Relaxed structures from a DFT study of In on P's site near the interface of Al2O3 on In-terminated InP(001)

They can include metastable forms and reference structures, such as a clean host or a free molecule. Learned potentials proposed many of the starting structures, and made any amorphous part.

A periodic cell (Al58H2In57O98P47, charge +1, net moment 1 μB), relaxed in r2SCAN:
262
Lattice="11.8136 0 0 0 11.8136 0 0.3338 0.4991 31.6408" pbc="T T T"
In 0.499 0.082 0.08
O 7.883 10.907 0.094
In 11.161 6.815 0.171
In 2.758 3.088 0.346
In 6.022 0.059 0.447
In 2.988 9.078 1.028
In 8.898 9.37 0.997
In 10.871 4.282 1.126
P 4.476 4.744 1.534
P 7.451 1.813 1.621
P 7.413 7.457 1.744
P 1.37 7.437 1.844
P 1.578 1.545 1.95
P 10.689 10.818 1.929
P 4.633 10.577 2.077
In 5.928 3.294 3.082
In 8.985 0.373 3.21
In 3.049 6.071 3.232
In 0.163 9.148 3.344
In 0.065 3.05 3.387
In 6.055 8.954 3.415
In 3.095 0.254 3.474
In 8.823 6.29 3.482
P 4.649 1.783 4.749
P 1.624 4.576 4.747
P 7.465 4.587 4.724
P 7.575 10.566 4.693
P 4.486 7.531 4.791
P 10.499 7.621 4.789
P 10.391 1.676 4.883
P 1.638 10.534 4.88
In 6.074 0.213 6.201
In 0.166 6.074 6.231
In 0.104 0.191 6.295
In 3.108 3.162 6.26
In 8.946 3.182 6.305
In 6.012 6.093 6.256
In 3.093 9.045 6.322
In 8.988 9.112 6.258
P 1.602 1.698 7.715
P 7.489 1.678 7.747
P 4.558 4.633 7.744
P 10.451 4.666 7.718
P 1.587 7.572 7.74
P 7.491 7.612 7.687
P 4.58 10.575 7.706
P 10.453 10.533 7.763
In 3.07 0.213 9.192
In 8.976 0.211 9.223
In 0.111 3.166 9.193
In 6.02 3.158 9.225
In 3.073 6.107 9.208
In 8.974 6.151 9.185
In 0.106 9.045 9.22
In 6.021 9.082 9.196
P 4.523 1.698 10.675
P 10.459 1.69 10.675
P 1.562 4.665 10.665
P 7.502 4.671 10.652
P 4.554 7.583 10.662
P 10.444 7.585 10.694
P 7.493 10.544 10.675
P 1.565 10.562 10.654
In 6.033 0.242 12.134
In 3.032 3.188 12.123
In 8.985 3.201 12.118
In 3.017 9.039 12.085
In 11.91 0.202 12.182
In 6.038 6.128 12.167
In 11.91 6.11 12.19
In 8.955 9.06 12.152
P 4.507 10.523 13.487
P 1.537 1.765 13.608
P 7.503 1.757 13.58
P 4.524 4.642 13.597
P 1.558 7.625 13.641
P 10.391 10.538 13.636
P 10.438 4.625 13.66
P 7.536 7.568 13.665
In 3.069 12.04 14.91
In 6.024 9.151 14.982
In 8.949 0.283 15.079
In 5.978 3.162 15.086
In 3.039 6.102 15.061
In 11.799 9.008 15.137
In 11.868 3.164 15.201
In 8.989 6.059 15.192
P 4.634 7.574 16.449
P 1.443 10.728 16.363
P 4.654 1.462 16.454
P 7.303 10.762 16.466
P 7.458 4.559 16.648
P 1.591 4.685 16.593
P 10.424 1.627 16.68
P 10.516 7.437 16.754
In 2.999 9.114 17.455
In 8.837 9.112 17.542
In 3.045 2.91 17.658
In 6.342 6.414 17.96
In 0.351 0.393 18.183
In 8.853 2.971 18.182
O 1.497 7.954 18.341
In 6.03 0.341 18.454
In 0.508 6.152 18.452
O 7.301 8.103 18.586
O 1.494 2.013 18.785
O 7.743 1.408 19.151
O 4.417 3.312 19.158
H 9.61 4.042 19.31
O 2.632 10.171 19.294
O 8.573 10.258 19.344
O 3.304 5.976 19.659
Al 1.272 9.005 19.718
O 4.29 0.684 19.763
O 5.585 10.241 19.78
O 0.654 4.584 19.905
Al 7.096 9.297 19.889
O 11.367 9.337 19.932
Al 4.541 4.825 19.99
O 6.015 5.829 19.96
O 11.501 11.778 20.106
Al 1.073 2.907 20.233
Al 10.05 10.661 20.303
Al 3.933 10.848 20.312
O 11.702 6.948 20.608
Al 4.335 2.233 20.745
Al 7.901 1.431 20.957
O 11.357 2.464 21.008
O 6.197 2.191 21.139
Al 3.018 6.808 21.128
O 2.222 8.339 21.074
O 2.543 2.922 21.225
O 9.466 0.461 21.33
Al 0.384 5.493 21.384
O 7.095 8.242 21.359
Al 6.133 6.725 21.524
Al 10.912 8.335 21.456
O 4.688 4.026 21.586
O 9.527 9.542 21.576
O 8.47 3.071 21.698
Al 11.314 0.79 21.774
O 3.131 10.657 21.979
Al 10.196 3.264 22.119
Al 6.636 3.687 22.126
O 2.047 5.651 22.131
O 4.47 6.906 22.126
O 7.242 11.98 22.157
O 4.221 1.187 22.354
O 10.853 4.896 22.379
O 1.174 0.906 22.541
O 6.848 5.45 22.544
Al 3.003 4.072 22.577
O 9.8 7.389 22.603
Al 8.413 8.578 22.637
O 0.282 9.08 22.624
Al 2.104 9.262 22.601
Al 5.895 1.095 22.831
Al 8.876 11.558 23.016
Al 2.796 12.142 22.983
O 10.769 11.497 23.217
O 10.888 2.343 23.465
O 6.437 2.704 23.596
Al 10.159 6.022 23.619
O 1.537 3.732 23.747
O 2.806 8.101 23.769
O 8.464 9.999 23.815
Al 0.949 2.055 23.927
O 4.062 4.738 23.878
Al 11.701 10.227 23.933
Al 3.731 6.555 23.955
O 7.536 7.713 23.982
O 8.731 1.14 24.201
Al 7.121 6.033 24.236
O 1.706 10.326 24.223
O 8.846 5.204 24.444
O 2.723 1.215 24.539
O 6.072 0.467 24.613
O 11.624 6.361 24.583
Al 1.1 5.112 24.847
O 5.241 6.844 24.827
Al 7.231 1.778 24.853
Al 10.212 1.677 25.105
Al 2.299 8.959 25.235
Al 8.079 8.97 25.227
O 11.995 1.466 25.395
Al 4.951 4.54 25.383
O 6.692 4.776 25.423
O 2.515 5.981 25.377
O 10.906 9.561 25.351
O 6.265 9.574 25.525
O 9.353 7.612 25.739
Al 8.425 4.166 25.896
Al 11.266 7.758 25.854
Al 3.668 1.368 26.031
O 10.114 3.337 26.035
Al 5.306 8.183 25.995
O 4.564 2.945 26.128
Al 6.048 11.241 26.059
O 7.736 2.538 26.328
O 3.631 8.723 26.348
O 0.978 4.275 26.432
O 1.139 8.316 26.385
O 9.675 0.514 26.529
O 4.531 11.792 26.739
O 8.467 9.785 26.803
Al 10.177 10.538 26.778
Al 0.759 0.965 26.927
O 4.384 5.313 26.987
Al 2.519 5.079 27.149
O 12.048 11.171 27.139
Al 11.381 3.595 27.245
O 10.994 6.502 27.183
Al 9.236 6.678 27.218
O 6.43 7.494 27.225
O 2.38 1.416 27.28
O 8.535 5.087 27.436
O 6.904 12.093 27.431
Al 8.357 1.331 27.639
Al 2.514 8.048 27.728
Al 4.709 3.618 27.89
O 11.576 1.983 28.027
O 1.811 6.407 28.127
Al 5.424 6.351 28.238
Al 7.507 8.933 28.151
O 10.704 9.48 28.251
O 2.978 3.768 28.384
O 5.912 9.758 28.529
Al 5.327 12.088 28.528
O 4.835 2.036 28.616
O 6.005 4.662 28.643
Al 11.959 6.167 28.591
O 4.048 7.525 28.551
O 8.713 7.556 28.59
Al 0.392 10.279 28.622
O 1.956 9.466 28.836
Al 3.042 1.835 28.923
Al 7.722 4.4 28.878
O 11.641 4.422 28.858
O 8.385 2.778 28.974
O 9.188 12.237 29.074
Al 10.8 1.033 29.329
O 3.634 11.884 29.32
Al 5.085 8.583 29.523
Al 9.866 8.56 29.532
O 8.331 9.645 29.617
O 11.313 7.261 29.736
O 11.878 11.554 29.827
O 6.065 7.151 29.897
Al 2.94 10.467 29.983
Al 8 11.287 29.987
O 6.393 12.053 30.032
O 1.756 2.042 30.149
Al 0.555 3.345 30.114
O 10.962 2.256 30.637
O 8.008 4.952 30.56
O 4.127 9.365 30.714
H 4.305 2.869 30.952
In 9.035 3.164 31.153
O 10.342 8.93 31.217
O 1.13 4.388 31.416
O 2.111 10.804 31.485
In 6.694 6.232 31.619

A periodic cell (Al58H2In57O98P47, charge +2), relaxed in r2SCAN:
262
Lattice="11.8136 0 0 0 11.8136 0 0.3338 0.4991 31.6408" pbc="T T T"
H 4.28 1.523 0.095
O 7.709 10.928 0.141
In 11.128 6.906 0.156
In 0.265 11.578 0.313
In 5.727 0.227 0.371
In 2.678 2.774 0.358
In 8.654 9.302 0.929
In 3.006 9.027 1.016
P 4.397 4.545 1.369
In 11.122 4.531 1.434
P 7.476 1.758 1.601
P 7.312 7.33 1.737
P 1.38 7.375 1.816
P 1.436 1.344 1.99
P 10.503 10.566 2.038
P 4.646 10.507 2.079
In 5.897 3.218 3.023
In 8.906 0.291 3.231
In 3.036 5.918 3.153
In 5.997 8.864 3.431
In 0.144 8.988 3.404
In 3.068 0.105 3.478
In 0.066 2.885 3.501
In 8.764 6.196 3.462
P 4.62 1.693 4.696
P 1.626 4.483 4.744
P 7.406 4.497 4.701
P 7.527 10.469 4.701
P 4.433 7.394 4.75
P 10.45 7.483 4.798
P 10.318 1.562 4.915
P 1.591 10.428 4.894
In 6.027 0.132 6.195
In 0.143 5.964 6.244
In 3.119 3.068 6.258
In 8.884 3.108 6.314
In 5.979 6.01 6.254
In 3.06 8.925 6.311
In 8.96 9.025 6.261
In 0.074 11.909 6.322
P 1.583 1.622 7.698
P 7.441 1.592 7.741
P 4.538 4.553 7.745
P 10.415 4.572 7.714
P 1.553 7.476 7.738
P 7.457 7.532 7.675
P 4.539 10.48 7.681
P 10.418 10.443 7.768
In 5.999 3.086 9.236
In 11.907 3.087 9.193
In 3.053 6.03 9.214
In 8.952 6.081 9.181
In 5.997 9.013 9.19
In 11.901 8.967 9.226
In 3.049 11.948 9.183
In 8.947 11.953 9.223
P 7.483 4.606 10.646
P 1.545 10.495 10.645
P 4.496 1.626 10.666
P 10.437 1.619 10.666
P 1.538 4.596 10.658
P 4.533 7.518 10.653
P 10.42 7.515 10.687
P 7.465 10.478 10.668
In 3.019 3.13 12.118
In 8.976 3.147 12.115
In 3.007 8.985 12.083
In 8.941 9.004 12.146
In 6.019 12.001 12.133
In 6.027 6.074 12.165
In 11.898 6.055 12.188
In 11.899 11.958 12.178
P 4.494 10.474 13.482
P 1.523 1.715 13.599
P 7.489 1.71 13.571
P 4.51 4.591 13.586
P 1.546 7.576 13.632
P 10.378 10.487 13.625
P 10.426 4.576 13.654
P 7.523 7.52 13.658
In 3.068 12.005 14.905
In 6.024 9.116 14.978
In 8.948 0.244 15.068
In 5.975 3.126 15.082
In 3.038 6.066 15.053
In 11.798 8.973 15.131
In 11.868 3.129 15.194
In 8.984 6.02 15.185
P 4.631 7.542 16.44
P 1.439 10.699 16.353
P 4.646 1.435 16.453
P 7.297 10.737 16.456
P 7.451 4.533 16.643
P 1.585 4.659 16.583
P 10.423 1.593 16.665
P 10.508 7.41 16.746
In 3.008 9.096 17.446
In 8.84 9.099 17.534
In 3.052 2.9 17.659
In 6.353 6.407 17.951
In 0.372 0.391 18.165
In 8.864 2.956 18.163
O 1.501 7.945 18.336
In 6.037 0.34 18.45
In 0.502 6.149 18.427
O 7.298 8.102 18.583
O 1.496 2.017 18.792
O 7.747 1.409 19.147
O 4.424 3.325 19.153
H 9.641 4.021 19.282
O 2.641 10.173 19.276
O 8.581 10.26 19.331
O 3.33 5.999 19.647
Al 1.278 9.005 19.706
O 4.296 0.701 19.762
O 5.593 10.257 19.774
O 0.664 4.603 19.9
Al 7.102 9.306 19.878
O 11.377 9.357 19.922
Al 4.556 4.839 19.981
O 6.037 5.834 19.958
O 11.509 11.794 20.087
Al 1.083 2.926 20.234
Al 10.055 10.676 20.284
Al 3.934 10.864 20.297
O 11.725 6.981 20.609
Al 4.344 2.252 20.74
Al 7.915 1.455 20.951
O 11.373 2.485 21.031
O 6.209 2.213 21.134
Al 3.039 6.835 21.111
O 2.238 8.363 21.069
O 2.554 2.952 21.225
O 9.479 0.483 21.317
Al 0.41 5.524 21.373
O 7.114 8.265 21.358
Al 6.152 6.747 21.512
Al 10.931 8.366 21.454
O 4.706 4.052 21.582
O 9.545 9.571 21.572
Al 11.334 0.794 21.738
O 8.487 3.097 21.692
O 3.131 10.696 21.965
Al 10.21 3.298 22.129
Al 6.654 3.718 22.109
O 2.071 5.683 22.124
O 4.489 6.943 22.115
O 7.265 12.023 22.176
O 4.23 1.22 22.357
O 10.879 4.931 22.371
O 1.176 0.946 22.546
O 6.878 5.481 22.539
Al 3.023 4.104 22.573
O 9.819 7.423 22.606
Al 8.432 8.613 22.632
O 0.298 9.119 22.627
Al 2.119 9.297 22.586
Al 5.906 1.138 22.823
Al 2.801 0.364 22.984
Al 8.901 11.597 23.015
O 10.791 11.543 23.203
O 10.887 2.433 23.516
O 6.463 2.747 23.585
Al 10.203 6.057 23.609
O 1.557 3.773 23.756
O 2.828 8.149 23.764
O 8.494 10.035 23.81
Al 0.939 2.106 23.922
O 4.079 4.787 23.867
Al 3.752 6.603 23.924
Al 11.728 10.281 23.925
O 7.556 7.755 23.992
O 8.761 1.152 24.239
Al 7.186 6.064 24.218
O 1.733 10.38 24.214
O 8.896 5.24 24.446
O 2.735 1.267 24.537
O 6.071 0.523 24.615
O 11.656 6.41 24.586
Al 7.251 1.82 24.838
Al 1.126 5.154 24.85
O 5.249 6.875 24.826
Al 10.228 1.744 25.136
Al 2.331 9.015 25.226
Al 8.106 9.023 25.223
O 12.007 1.506 25.407
Al 4.987 4.647 25.366
O 6.736 4.838 25.426
O 2.542 6.027 25.379
O 10.946 9.635 25.364
O 6.286 9.632 25.527
O 9.39 7.676 25.734
Al 11.302 7.814 25.843
Al 8.461 4.214 25.901
Al 3.694 1.462 26.005
Al 5.333 8.228 25.975
O 4.606 3.032 26.118
O 10.146 3.387 26.101
Al 6.047 11.298 26.056
O 7.767 2.585 26.305
O 3.663 8.786 26.344
O 1.171 8.382 26.384
O 1 4.349 26.453
O 9.71 0.576 26.6
O 8.502 9.841 26.801
Al 10.211 10.594 26.786
O 4.542 11.889 26.753
Al 0.794 1.038 26.934
O 4.436 5.408 26.98
Al 2.556 5.174 27.131
O 11.024 6.579 27.194
Al 9.268 6.75 27.212
O 6.461 7.558 27.218
O 12.085 11.252 27.182
O 2.407 1.527 27.269
Al 11.428 3.667 27.291
O 8.573 5.156 27.437
O 6.913 12.148 27.421
Al 8.357 1.373 27.626
Al 2.547 8.131 27.731
Al 4.755 3.714 27.86
O 11.65 2.055 28.086
O 1.844 6.491 28.131
Al 7.525 9.003 28.137
Al 5.446 6.432 28.23
O 3.034 3.873 28.346
O 10.73 9.575 28.282
O 5.943 9.809 28.533
Al 5.317 12.204 28.507
Al 11.995 6.249 28.595
O 4.075 7.601 28.563
O 8.734 7.623 28.589
O 4.858 2.156 28.651
O 6.035 4.753 28.663
Al 0.425 10.357 28.653
Al 3.059 1.98 28.888
O 8.307 2.82 28.896
Al 7.749 4.489 28.86
O 11.68 4.509 28.908
O 1.987 9.547 28.851
O 9.178 0.542 29.188
O 3.61 12.004 29.329
Al 10.824 1.113 29.357
Al 5.121 8.645 29.534
Al 9.871 8.639 29.524
O 8.346 9.723 29.613
O 11.332 7.342 29.74
O 6.094 7.197 29.907
O 11.913 11.65 29.883
Al 2.969 10.56 29.996
Al 7.95 11.346 30.025
O 6.375 12.145 29.987
O 1.945 2.361 30.247
Al 0.514 3.455 30.227
O 8.074 4.875 30.588
O 10.886 2.38 30.652
O 4.171 9.462 30.71
In 8.781 2.862 30.984
O 10.307 9.006 31.22
O 2.105 10.775 31.51
O 1.04 4.429 31.594
In 6.666 6.147 31.573

A periodic cell (Al58H2In57O98P47, charge +2), relaxed in r2SCAN:
262
Lattice="11.8136 0 0 0 11.8136 0 0.3338 0.4991 31.6408" pbc="T T T"
In 0.356 0.037 0.092
O 7.828 10.986 0.138
In 5.858 0.408 0.335
In 2.847 2.897 0.355
In 11.052 4.912 0.565
In 8.845 9.351 0.855
In 3.081 9.14 1.138
P 4.546 4.621 1.409
P 7.539 1.854 1.608
P 7.545 7.375 1.691
P 1.552 1.453 1.942
P 1.414 7.474 1.909
P 10.658 10.704 1.904
P 4.744 10.666 2.032
In 9.378 6.025 3.037
In 8.954 0.335 3.138
In 6.073 3.309 3.099
In 3.195 5.951 3.126
In 6.157 8.918 3.31
In 0.151 9.165 3.447
In 3.17 0.235 3.499
In 0.291 2.956 3.519
P 7.643 4.727 4.558
P 4.688 1.83 4.72
P 1.676 4.656 4.725
P 4.524 7.528 4.666
P 7.585 10.559 4.655
P 10.374 1.695 4.788
P 10.472 7.607 4.751
P 1.675 10.562 4.886
In 6.125 6.119 6.124
In 6.093 0.225 6.17
In 8.928 3.244 6.215
In 0.15 6.145 6.22
In 9 9.104 6.218
In 0.119 0.232 6.277
In 3.164 3.188 6.26
In 3.137 9.02 6.274
P 1.625 1.732 7.68
P 7.521 1.706 7.681
P 4.635 4.696 7.662
P 10.471 4.663 7.666
P 1.625 7.584 7.712
P 7.507 7.627 7.655
P 4.603 10.572 7.657
P 10.461 10.559 7.708
In 8.994 6.154 9.146
In 3.09 0.217 9.153
In 8.993 0.238 9.185
In 0.125 3.19 9.174
In 6.043 3.18 9.172
In 3.121 6.116 9.174
In 0.128 9.074 9.18
In 6.041 9.091 9.173
P 4.543 1.716 10.622
P 10.474 1.707 10.647
P 1.593 4.684 10.627
P 7.518 4.681 10.618
P 4.573 7.599 10.641
P 10.461 7.603 10.645
P 1.581 10.58 10.623
P 7.512 10.566 10.638
In 6.042 0.257 12.103
In 3.047 3.192 12.094
In 8.992 3.211 12.099
In 6.053 6.134 12.147
In 3.026 9.05 12.066
In 8.967 9.07 12.12
In 11.919 0.215 12.161
In 11.926 6.129 12.154
P 4.517 10.539 13.462
P 1.549 1.774 13.586
P 7.507 1.766 13.561
P 4.532 4.649 13.574
P 10.448 4.644 13.629
P 1.563 7.637 13.621
P 7.545 7.582 13.64
P 10.398 10.547 13.612
In 3.074 12.044 14.9
In 3.042 6.107 15.043
In 6.023 9.157 14.967
In 8.946 0.281 15.063
In 5.979 3.168 15.074
In 11.8 9.017 15.125
In 11.869 3.176 15.175
In 8.994 6.069 15.174
P 4.652 1.471 16.448
P 4.63 7.58 16.441
P 1.446 10.731 16.359
P 7.3 10.761 16.461
P 7.46 4.567 16.634
P 1.585 4.693 16.579
P 10.421 1.635 16.655
P 10.512 7.447 16.745
In 2.985 9.107 17.462
In 8.819 9.104 17.549
In 3.025 2.907 17.645
In 6.334 6.411 17.958
In 0.334 0.398 18.17
In 8.847 2.968 18.166
In 0.496 6.148 18.448
O 1.48 7.954 18.356
In 6.02 0.336 18.451
O 7.29 8.093 18.606
O 1.478 2.015 18.786
O 7.739 1.402 19.144
O 4.384 3.315 19.158
H 9.601 4.029 19.306
O 2.62 10.162 19.307
O 8.558 10.244 19.358
O 3.277 5.981 19.67
Al 1.258 9.005 19.733
O 4.275 0.675 19.76
O 5.572 10.23 19.801
O 0.632 4.583 19.91
Al 7.084 9.286 19.91
Al 4.513 4.827 19.989
O 5.989 5.828 19.964
O 11.353 9.331 19.962
O 11.476 11.776 20.092
Al 1.051 2.906 20.233
Al 10.035 10.643 20.31
Al 3.92 10.841 20.321
O 11.671 6.939 20.621
Al 4.311 2.235 20.73
Al 7.894 1.425 20.948
O 11.337 2.463 21.018
O 6.18 2.185 21.122
Al 2.996 6.809 21.141
O 2.2 8.338 21.097
O 2.515 2.925 21.236
O 9.453 0.445 21.336
Al 0.369 5.49 21.39
O 7.081 8.229 21.39
Al 6.107 6.717 21.532
Al 10.895 8.321 21.476
O 4.669 4.027 21.587
O 9.504 9.527 21.598
O 8.454 3.07 21.692
Al 11.29 0.776 21.763
O 3.103 10.657 22
Al 10.177 3.273 22.124
Al 6.615 3.687 22.105
O 2.028 5.651 22.149
O 4.447 6.905 22.145
O 7.227 11.974 22.148
O 4.197 1.198 22.336
O 10.857 4.899 22.42
O 1.142 0.907 22.54
Al 2.982 4.069 22.587
O 6.833 5.445 22.551
O 0.258 9.055 22.646
Al 2.076 9.258 22.626
O 9.802 7.382 22.664
Al 8.401 8.559 22.664
Al 5.874 1.101 22.794
Al 8.857 11.536 23.015
Al 2.774 12.164 22.962
O 10.751 11.479 23.229
O 10.856 2.357 23.478
O 6.409 2.711 23.572
Al 10.157 6.005 23.674
O 1.513 3.732 23.775
O 2.767 8.085 23.8
O 8.437 9.98 23.847
Al 0.909 2.06 23.92
O 4.036 4.731 23.895
Al 3.7 6.543 23.959
O 7.545 7.68 24.033
Al 11.656 10.191 23.951
O 8.713 1.122 24.19
Al 7.14 5.992 24.243
O 1.65 10.297 24.262
O 2.696 1.212 24.529
O 8.831 5.169 24.46
O 6.036 0.473 24.578
Al 7.212 1.78 24.806
O 11.559 6.312 24.751
Al 1.072 5.081 24.905
O 5.192 6.83 24.86
Al 10.18 1.692 25.102
Al 2.245 8.94 25.262
Al 8.059 8.933 25.256
O 11.964 1.489 25.398
Al 4.927 4.562 25.408
O 2.488 5.956 25.426
O 10.844 9.512 25.368
O 6.671 4.792 25.465
O 6.228 9.558 25.545
Al 8.407 4.167 25.947
O 9.339 7.547 25.881
Al 3.648 1.364 26.009
Al 11.219 7.73 25.997
Al 5.248 8.176 26.001
Al 6.011 11.248 26.008
O 4.537 2.944 26.14
O 10.097 3.337 26.088
O 7.712 2.524 26.275
O 1.101 8.299 26.445
O 3.575 8.706 26.386
O 9.658 0.501 26.512
O 0.948 4.25 26.491
Al 10.112 10.544 26.726
O 4.49 11.771 26.711
O 8.413 9.767 26.829
Al 0.737 0.95 26.903
O 4.362 5.295 27.033
O 12.059 11.136 27.047
Al 2.5 5.034 27.185
O 2.356 1.39 27.269
Al 11.362 3.556 27.306
O 6.358 7.529 27.272
Al 9.209 6.683 27.396
O 6.873 12.054 27.396
O 8.517 5.089 27.506
Al 8.321 1.319 27.606
O 10.977 6.668 27.572
Al 2.472 7.967 27.725
Al 4.703 3.566 27.906
O 11.591 1.941 28.058
Al 7.331 8.984 28.122
O 1.793 6.351 28.175
O 10.652 9.497 28.224
Al 5.394 6.32 28.274
O 2.97 3.72 28.419
O 5.735 9.81 28.532
Al 0.354 10.296 28.533
Al 5.288 11.975 28.499
O 4.796 1.961 28.624
O 3.989 7.495 28.589
O 5.989 4.614 28.673
O 8.612 7.634 28.696
O 8.397 2.688 28.83
Al 3.032 1.764 28.894
Al 7.712 4.267 28.913
O 11.665 4.337 28.944
Al 12.026 6.084 28.859
O 1.798 9.325 28.953
O 9.186 12.165 29.058
Al 10.749 1.041 29.347
O 3.536 11.79 29.315
Al 5.003 8.571 29.547
Al 9.594 8.86 29.463
O 8.101 9.757 29.628
O 11.899 11.554 29.755
O 6.022 7.169 29.898
Al 2.851 10.391 30.003
Al 7.933 11.424 30.049
O 6.316 12.08 30.01
Al 0.638 3.27 30.183
O 1.946 2.05 30.286
O 11.844 6.741 30.481
O 7.973 4.898 30.558
O 11.103 2.132 30.722
O 4.032 9.321 30.761
O 10.448 9.043 30.973
O 1.267 4.332 31.448
In 0.59 8.544 31.376
In 9.367 3.566 31.512
O 1.835 10.5 31.475
H 4.667 2.193 31.596
In 6.755 6.266 31.582
